First-principles data

compound; symmetry; theory; density [g/cm³]; mean distance to the nearest neighbour [Å]; lattice constant a [Å]; mean distance from the Mg site to its 6 nearest neighbours [Å]
MgWF6; #225; DFT-r2SCAN; 4.399; 1.963; 7.864; 1.970